DFT results

Crystal & Symmetry & Case & Method & Shortest Ir–P bond length, q = 0 [Å] & Magnitude of the Ir displacement from its lattice site for defect charge 0 [Å] & Shortest Ir–P bond length, q = -1 [Å] & Magnitude of the Ir displacement from its lattice site for defect charge -1 [Å] \\
\hline
zinc-blende BP & F-43m & Ir on B's site & r²SCAN & 2.14 & 0.26 & 2.16 & 0.27 \\